Calculated properties

r2SCAN meta-GGA gives Nb$_{3}$Mn$_{8}$Ga (R3m) (remark: metallic, and in good metals electrons carry most of the heat) a bulk over shear modulus of 1.12, a longitudinal sound speed of 5.01 km/s, a transverse sound speed of 3.20 km/s, a mean sound speed of 3.52 km/s, a Debye temperature of 432 K and a minimum lattice thermal conductivity of 1.1 W/(m K).
r2SCAN meta-GGA predicts that LaFe$_{2}$Al$_{5}$ (Immm) (remark: metallic, and in good metals electrons carry most of the heat) has a bulk over shear modulus of 1.51, a longitudinal sound speed of 5.93 km/s, a transverse sound speed of 3.51 km/s, a mean sound speed of 3.89 km/s, a Debye temperature of 445 K and a minimum lattice thermal conductivity of 1.1 W/(m K).
r2SCAN+rVV10 predicts that Ba2GaBiSb (Pmmn) (remark: metallic, and in good metals electrons carry most of the heat) has a bulk over shear modulus of 2.12, a longitudinal sound speed of 2.86 km/s, a transverse sound speed of 1.54 km/s, a mean sound speed of 1.72 km/s, a Debye temperature of 152 K and a minimum lattice thermal conductivity of 0.29 W/(m K).
r2SCAN meta-GGA predicts that TaFeCo$_{2}$ (P4/mmm) (remark: metallic, and in good metals electrons carry most of the heat) has a bulk over shear modulus of 2.56, a longitudinal sound speed of 5.44 km/s, a transverse sound speed of 2.76 km/s, a mean sound speed of 3.09 km/s, a Debye temperature of 400 K and a minimum lattice thermal conductivity of 1.2 W/(m K).
r2SCAN meta-GGA gives Zr$_{6}$CoZn$_{2}$ (P$\bar{6}$2m) (remark: metallic, and in good metals electrons carry most of the heat) a bulk over shear modulus of 2.69, a longitudinal sound speed of 4.74 km/s, a transverse sound speed of 2.36 km/s, a mean sound speed of 2.65 km/s, a Debye temperature of 293 K and a minimum lattice thermal conductivity of 0.72 W/(m K).
r2SCAN meta-GGA gives ScHfNi$_{2}$Al$_{4}$ (Amm2) (remark: metallic, and in good metals electrons carry most of the heat) a bulk over shear modulus of 1.52, a longitudinal sound speed of 6.38 km/s, a transverse sound speed of 3.77 km/s, a mean sound speed of 4.18 km/s, a Debye temperature of 499 K and a minimum lattice thermal conductivity of 1.2 W/(m K).
r2SCAN meta-GGA gives Sc$_{3}$AuAl$_{2}$ (P4/mmm) (remark: metallic, and in good metals electrons carry most of the heat) a bulk over shear modulus of 2.26, a longitudinal sound speed of 5.11 km/s, a transverse sound speed of 2.69 km/s, a mean sound speed of 3.01 km/s, a Debye temperature of 334 K and a minimum lattice thermal conductivity of 0.81 W/(m K).
r2SCAN meta-GGA gives SrPd$_{6}$Ga$_{4}$ (P$\bar{6}$m2) (remark: metallic, and in good metals electrons carry most of the heat) a bulk over shear modulus of 2.77, a longitudinal sound speed of 4.59 km/s, a transverse sound speed of 2.26 km/s, a mean sound speed of 2.54 km/s, a Debye temperature of 296 K and a minimum lattice thermal conductivity of 0.78 W/(m K).
r2SCAN meta-GGA predicts that Sr$_{2}$AuGe$_{2}$Si (Fmmm) (remark: metallic, and in good metals electrons carry most of the heat) has a bulk over shear modulus of 1.37, a longitudinal sound speed of 4.48 km/s, a transverse sound speed of 2.72 km/s, a mean sound speed of 3.01 km/s, a Debye temperature of 308 K and a minimum lattice thermal conductivity of 0.65 W/(m K).
r2SCAN+rVV10 gives POCl3 (Pnma) a bulk over shear modulus of 1.58, a longitudinal sound speed of 3.02 km/s, a transverse sound speed of 1.77 km/s, a mean sound speed of 1.96 km/s, a Debye temperature of 204 K and a minimum lattice thermal conductivity of 0.44 W/(m K).
r2SCAN meta-GGA gives Fe$_{3}$Ge (Pm$\bar{3}$n) (remark: metallic, and in good metals electrons carry most of the heat) a bulk over shear modulus of 2.33, a longitudinal sound speed of 5.64 km/s, a transverse sound speed of 2.94 km/s, a mean sound speed of 3.29 km/s, a Debye temperature of 423 K and a minimum lattice thermal conductivity of 1.2 W/(m K).
r2SCAN meta-GGA gives SrMgNiH$_{4}$ (P2$_{1}$3) a bulk over shear modulus of 1.59, a longitudinal sound speed of 5.18 km/s, a transverse sound speed of 3.03 km/s, a mean sound speed of 3.36 km/s, a Debye temperature of 442 K and a minimum lattice thermal conductivity of 1.2 W/(m K).
r2SCAN meta-GGA gives Mg$_{4}$TiN$_{4}$ (P$\bar{1}$) a bulk over shear modulus of 1.75, a longitudinal sound speed of 8.63 km/s, a transverse sound speed of 4.91 km/s, a mean sound speed of 5.46 km/s, a Debye temperature of 713 K and a minimum lattice thermal conductivity of 2.0 W/(m K).
r2SCAN meta-GGA gives Y$_{2}$ScCrS$_{6}$ (P2$_{1}$/c) a bulk over shear modulus of 1.95, a longitudinal sound speed of 6.14 km/s, a transverse sound speed of 3.38 km/s, a mean sound speed of 3.77 km/s, a Debye temperature of 413 K and a minimum lattice thermal conductivity of 0.97 W/(m K).
r2SCAN meta-GGA gives Ni$_{2}$Ga (C2/m) (remark: metallic, and in good metals electrons carry most of the heat) a bulk over shear modulus of 2.48, a longitudinal sound speed of 5.70 km/s, a transverse sound speed of 2.92 km/s, a mean sound speed of 3.27 km/s, a Debye temperature of 433 K and a minimum lattice thermal conductivity of 1.3 W/(m K).
r2SCAN+rVV10 gives RbKS (Pnma) a bulk over shear modulus of 2.09, a longitudinal sound speed of 3.59 km/s, a transverse sound speed of 1.94 km/s, a mean sound speed of 2.17 km/s, a Debye temperature of 204 K and a minimum lattice thermal conductivity of 0.42 W/(m K).
r2SCAN meta-GGA predicts that K$_{3}$NaMo$_{2}$O$_{8}$ (C2/c) has a bulk over shear modulus of 1.77, a longitudinal sound speed of 4.10 km/s, a transverse sound speed of 2.33 km/s, a mean sound speed of 2.59 km/s, a Debye temperature of 300 K and a minimum lattice thermal conductivity of 0.74 W/(m K).
r2SCAN meta-GGA gives Sc$_{3}$ZnGa$_{3}$ (C2/m) (remark: metallic, and in good metals electrons carry most of the heat) a bulk over shear modulus of 1.51, a longitudinal sound speed of 5.63 km/s, a transverse sound speed of 3.34 km/s, a mean sound speed of 3.70 km/s, a Debye temperature of 414 K and a minimum lattice thermal conductivity of 0.97 W/(m K).
r2SCAN+rVV10 gives SrCdBi$_{2}$ (I4/mmm) (remark: metallic, and in good metals electrons carry most of the heat) a bulk over shear modulus of 1.57, a longitudinal sound speed of 2.90 km/s, a transverse sound speed of 1.70 km/s, a mean sound speed of 1.88 km/s, a Debye temperature of 179 K and a minimum lattice thermal conductivity of 0.36 W/(m K).
r2SCAN meta-GGA gives RhPt$_{3}$Sn$_{4}$ (P2/m) (remark: metallic, and in good metals electrons carry most of the heat) a bulk over shear modulus of 2.95, a longitudinal sound speed of 4.18 km/s, a transverse sound speed of 2.02 km/s, a mean sound speed of 2.27 km/s, a Debye temperature of 249 K and a minimum lattice thermal conductivity of 0.62 W/(m K).
r2SCAN+rVV10 gives Cu$_{2}$MoSe$_{4}$ (P$\bar{4}$2m) a bulk over shear modulus of 1.63, a longitudinal sound speed of 3.08 km/s, a transverse sound speed of 1.79 km/s, a mean sound speed of 1.98 km/s, a Debye temperature of 206 K and a minimum lattice thermal conductivity of 0.45 W/(m K).
r2SCAN meta-GGA predicts that La$_{3}$Pd$_{2}$Zn$_{4}$ (C2/m) (remark: metallic, and in good metals electrons carry most of the heat) has a bulk over shear modulus of 4.37, a longitudinal sound speed of 3.44 km/s, a transverse sound speed of 1.44 km/s, a mean sound speed of 1.63 km/s, a Debye temperature of 171 K and a minimum lattice thermal conductivity of 0.44 W/(m K).
r2SCAN meta-GGA gives Sc$_{3}$AsTe (P2$_{1}$/m) (remark: metallic, and in good metals electrons carry most of the heat) a bulk over shear modulus of 1.80, a longitudinal sound speed of 5.13 km/s, a transverse sound speed of 2.90 km/s, a mean sound speed of 3.22 km/s, a Debye temperature of 339 K and a minimum lattice thermal conductivity of 0.76 W/(m K).
r2SCAN meta-GGA gives La$_{3}$Ni$_{4}$Zn$_{4}$ (Immm) (remark: metallic, and in good metals electrons carry most of the heat) a bulk over shear modulus of 5.71, a longitudinal sound speed of 3.62 km/s, a transverse sound speed of 1.36 km/s, a mean sound speed of 1.55 km/s, a Debye temperature of 175 K and a minimum lattice thermal conductivity of 0.51 W/(m K).